DFT results

The reaction RuO4 → RuO3* + O* at a full inhibitor layer of trimethoxy(propyl)silane (bound by Si(nPr)(OMe)3 → SiC6H15O3* + ½ H2; 1.9 per nm²) on clean (0001) facet of Ru (in-plane cell area 1.57 nm²) was studied in r2SCAN+rVV10 (remark: not checked against measurements; a structure isn't fully relaxed; from a constrained structure, not a true saddle), where its E_TS − E(separated reactants) equals -4.83 eV and its ΔE_TS, inhibited minus uninhibited surface, each at its best site equals 0.43 eV.